Computed values

At the PET-MAD-S 1.6 (machine-learned potential) level, Nb2WSi6 (C222) shows a lowest zone-center optical phonon frequency (negative if imaginary) of 167.6 cm^-1. According to r2SCAN, Y3TaN4 (Cmmm) has an E_f of -1.76 eV atom⁻¹. At the r²SCAN+D3(BJ)-ATM level, double perovskite Ba2ScNbO6 shows a static relative permittivity of 44.6. In the lab, Ba2ScNbO6 (phase not stated) shows a static permittivity of 35.7 (ceramic, microwave). According to r2SCAN, ScB3N4 (P-4m2) has a density of 3.658 g/cm³, a mean NN distance of 1.660 Å, a cell parameter a of 2.717 Å, a lattice parameter c of 8.205 Å and a mean Sc-site bond distance (CN = 4) of 2.010 Å. According to PBEsol, CuInTe2 (copper indium telluride) (Pmn21) has an E_f of -0.18 eV atom⁻¹. Experiment gives CuInTe2 (I-42d) a formation enthalpy of -107.1 kJ/mol. According to r2SCAN, Ti2ReB2 (P4/mbm) has an electronic density of states near the Fermi level (within about 0.2 eV) of 0.240 states/eV per atom. According to PBEsol, SnGeO4 (Pmmm) (+3% uniaxial strain along [100]) has a lowest zone-center optical phonon frequency (negative if imaginary) of 91.57 cm^-1. According to MACE-MPA-0 (machine-learned potential), Ba2SeH2 (I4/mmm) has a lowest zone-center optical phonon frequency (negative if imaginary) of 59.69 cm^-1.